DFT results

[r2SCAN] CdZrF6 (Fm-3m): volume = 18.9 Å³/atom
[mBEEF] Sn2PbSi (P-6m2), -1% uniaxial strain along [0001]: density of states within about 0.2 eV of the Fermi level = 0.147 states/eV per atom
[PET-OMat-S (machine-learned potential)] Fe₃GeAl₂ (P4/mmm): lowest optical phonon at the zone centre (negative if imaginary) = 140.0 cm⁻¹
[PBEsol] Pt₆SnPb₅ (R32): density of states within about 0.4 eV of the Fermi level = 0.442 states/eV per atom
[rVV10] Ti₂TaS₅Se (P3m1), at 1.5 GPa: volume = 19.4 Å³/atom
[HSE03] Cu₂SiO₄ (I-42d) (remark: doubtful): calculated band gap = 2.20 eV
[EAM (force field)] NiAuAl₂ (R3m) (remark: doubtful: it relaxed to a cell whose proportions differ from the given one's by over 8%): volume = 15.6 Å³/atom
[r2SCAN] K₂ScSbTeS₃ (Pm): mean distance from Te to its 3 nearest neighbours = 2.951 Å, mean distance from S to its 3 nearest neighbours = 2.733 Å
[PBEsol+SOC] CaFe₂Si₂ (I4/mmm), under uniaxial strain of -2% in the [100] direction: net magnetic moment = 0.57 μB/atom
[DD-r2SCANH] MnAlF₅ (Immm): net magnetic moment = 0.71 μB/atom
[AFQMC] PCl₂Br (P1): cohesive energy = 2.537 eV/atom
[PET-OMat-S (machine-learned potential)] germanous oxide (P2₁3): volume = 15.1 Å³/atom
[HSE06] SrAlInSnO₆ (R3): calculated smallest direct gap = 4.583 eV
[TM] Y₂Mn₂FeCoGe₄ (C222) (remark: doubtful: it includes the strain energy of another functional's geometry): energy of mixing from YMnFeGe2 and YMnCoGe2 in the I-4m2 structure = 12.57 meV/atom
[OFR2] CaPtAl (P4/nmm): density of states within about 0.2 eV of the Fermi level = 0.511 states/eV per atom
[HSE06] Cd₄S₂SeTe (Amm2): calculated smallest direct gap = 1.201 eV, hole mass (harmonic mean over directions) = 0.314 m_e
[r2SCAN+SOC] Zr3TiV2C6 (P3m1), on the lattice of Ta3TiV2C6: density of states within about 0.4 eV of the Fermi level = 0.300 states/eV per atom
[r2SCAN+D3(BJ)-ATM] BeCdO₂ (I-42d), at 6 GPa: static dielectric constant = 11.0
[WC] SrNiCuSi (P63mc): density of states within about 0.2 eV of the Fermi level = 0.464 states/eV per atom
[HSE06+BSE] rhombohedral lanthanum gallium oxide (R-3c): refractive index at 589 nm with excitons = 2.180
[r2SCAN+D3(BJ)] TiIn₃ (I4/mmm): formation energy = -0.15 eV/atom
[HSE06] TaRhNi₄ (F-43m), (001) plane strained biaxially by +1.5%, remaining dimensions unchanged: calculated band gap = 0.00 eV
[PBEsol] BaSr₂Cu (P4mm): resistivity times mean free path, ρλ (in the basal plane) = 19.74 10⁻¹⁶ Ω m², resistivity times mean free path, ρλ (along c) = 28.05 10⁻¹⁶ Ω m², Poisson's ratio (Hill average) = 0.247, longitudinal speed of sound in a polycrystal = 2.773 km/s, transverse speed of sound in a polycrystal = 1.607 km/s, elastic Debye temperature = 156.7 K
[r2SCAN] Rh₂CuGe (Fm-3m): density of states within about 0.2 eV of the Fermi level = 0.369 states/eV per atom, mean Fermi velocity = 5.489 10⁵ m/s, shear modulus (Hill average) = 78.49 GPa, Young's modulus (Hill average) = 211.1 GPa, elastic constant C11 = 306.7 GPa, elastic constant C12 = 186.5 GPa